Computed values

the Si-terminated fluorite CoSi2(111) / 8.2 Cl atoms per nm² / Si-terminated fluorite CoSi2(111) junction, listed from the bottom up, close-packed rows parallel, the two leads aligned by DFT-r2SCAN (remark: an idealized interface; a lead's crystal is distorted beside the interface; a lower structure may exist) -> average Bader charge of Cl atoms in the interlayer -0.77 e, d_min(Cl-Si) 2.06 Å, d_min(Cl-Co) 3.73 Å